First-principles data

* NiIrSi₂ [Pmm2]: r2SCAN meta-GGA intraband plasma frequency 4.80 eV, RMS Fermi velocity 6.09 ×10⁵ m/s, bulk resistivity × electron mean free path 14.9 ×10⁻¹⁶ Ω m², minimum plasma frequency 3.85 eV, Drude plasma energy (maximum over directions) 5.48 eV, ρ0λ along the best axis 12.1 ×10⁻¹⁶ Ω m²
* Mg₈ZnAl₂ [Immm]: r2SCAN meta-GGA intraband plasma frequency 5.70 eV, RMS Fermi velocity 8.61 ×10⁵ m/s, bulk resistivity × electron mean free path 13.8 ×10⁻¹⁶ Ω m², minimum plasma frequency 5.50 eV, Drude plasma energy (maximum over directions) 5.93 eV, ρ0λ along the best axis 13.4 ×10⁻¹⁶ Ω m²
* TiAuZnAl [Pmmm]: r2SCAN meta-GGA intraband plasma frequency 4.03 eV, RMS Fermi velocity 4.49 ×10⁵ m/s, bulk resistivity × electron mean free path 14.8 ×10⁻¹⁶ Ω m², minimum plasma frequency 3.11 eV, Drude plasma energy (maximum over directions) 4.55 eV, ρ0λ along the best axis 11.4 ×10⁻¹⁶ Ω m²
* PdCu7Zn4 [P-1]: r2SCAN meta-GGA intraband plasma frequency 7.74 eV, RMS Fermi velocity 10.1 ×10⁵ m/s, bulk resistivity × electron mean free path 8.55 ×10⁻¹⁶ Ω m², minimum plasma frequency 7.17 eV, Drude plasma energy (maximum over directions) 8.31 eV, ρ0λ along the best axis 7.53 ×10⁻¹⁶ Ω m²
* CoPdGa₂ [P4/mmm]: r2SCAN meta-GGA intraband plasma frequency 6.13 eV, RMS Fermi velocity 7.84 ×10⁵ m/s, bulk resistivity × electron mean free path 10.9 ×10⁻¹⁶ Ω m², minimum plasma frequency 5.43 eV, Drude plasma energy (maximum over directions) 6.44 eV, ρ0λ along the best axis 9.76 ×10⁻¹⁶ Ω m²
* Zr₂Zn₂Ga [C2/m]: r2SCAN meta-GGA intraband plasma frequency 2.89 eV, RMS Fermi velocity 3.76 ×10⁵ m/s, bulk resistivity × electron mean free path 23.4 ×10⁻¹⁶ Ω m², minimum plasma frequency 2.39 eV, Drude plasma energy (maximum over directions) 3.42 eV, ρ0λ along the best axis 17.5 ×10⁻¹⁶ Ω m²
* SmPd2Ga2 [I4/mmm]: r2SCAN meta-GGA intraband plasma frequency 5.43 eV, RMS Fermi velocity 5.71 ×10⁵ m/s, bulk resistivity × electron mean free path 10.1 ×10⁻¹⁶ Ω m², minimum plasma frequency 5.34 eV, Drude plasma energy (maximum over directions) 5.61 eV, ρ0λ along the best axis 9.40 ×10⁻¹⁶ Ω m²
* ZrTiNi₂ [R-3m]: r2SCAN meta-GGA intraband plasma frequency 2.86 eV, RMS Fermi velocity 2.93 ×10⁵ m/s, bulk resistivity × electron mean free path 19.3 ×10⁻¹⁶ Ω m², minimum plasma frequency 2.69 eV, Drude plasma energy (maximum over directions) 2.94 eV, ρ0λ along the best axis 18.7 ×10⁻¹⁶ Ω m²
* CuSe [Cmcm]: r2SCAN+rVV10 intraband plasma frequency 3.42 eV, RMS Fermi velocity 4.52 ×10⁵ m/s, bulk resistivity × electron mean free path 20.2 ×10⁻¹⁶ Ω m², minimum plasma frequency 3.19 eV, Drude plasma energy (maximum over directions) 3.71 eV, ρ0λ along the best axis 15.4 ×10⁻¹⁶ Ω m²
* Sr₂Pt₈P [Amm2]: r2SCAN meta-GGA intraband plasma frequency 3.55 eV, RMS Fermi velocity 4.79 ×10⁵ m/s, bulk resistivity × electron mean free path 19.7 ×10⁻¹⁶ Ω m², minimum plasma frequency 2.63 eV, Drude plasma energy (maximum over directions) 4.59 eV, ρ0λ along the best axis 12.1 ×10⁻¹⁶ Ω m²
* Li₄Ba₂GeSi [Pmm2]: r2SCAN meta-GGA intraband plasma frequency 0.80 eV, RMS Fermi velocity 2.69 ×10⁵ m/s, bulk resistivity × electron mean free path 214 ×10⁻¹⁶ Ω m², minimum plasma frequency 0.64 eV, Drude plasma energy (maximum over directions) 0.99 eV, ρ0λ along the best axis 148 ×10⁻¹⁶ Ω m²
* Mg₆Zn₂Ga [Immm]: r2SCAN meta-GGA intraband plasma frequency 5.56 eV, RMS Fermi velocity 8.35 ×10⁵ m/s, bulk resistivity × electron mean free path 14.1 ×10⁻¹⁶ Ω m², minimum plasma frequency 5.35 eV, Drude plasma energy (maximum over directions) 5.71 eV, ρ0λ along the best axis 13.6 ×10⁻¹⁶ Ω m²